DFT results

compound; symmetry; measured; theory; remark; E_form [eV per atom]
α-ThCl4; -; formation enthalpy -1186.8 kJ/mol (tetragonal, 298 K); PET-OMat-S (machine-learned potential); -; -2.4
Ca4In2Ga2PN3; I4mm; -; DFT-PBEsol; -; -0.7
tetragonal La2IrNi4Sb3; #115; -; DFT (LDA); doubtful: it includes the strain energy of another functional's geometry; -0.6
monoclinic Na2AgTl3S6; #12; -; DFT-PBEsol; -; -0.4
rhombohedral SrNi4O8; #166; -; DFT-r2SCAN; -; -1.4
hexagonal BaIrO3; #186; -; DFT-HSE06; doubtful: it includes the strain energy of another functional's geometry; -1.6
MAX-phase Ti2GaC; -; -; DFT-HSE06; doubtful: it includes the strain energy of another functional's geometry; -0.9
triclinic ordered PbSn2ZnSe0.5S3.5; #1; -; DFT-r2SCAN; doubtful: it includes the strain energy of another functional's geometry; -0.6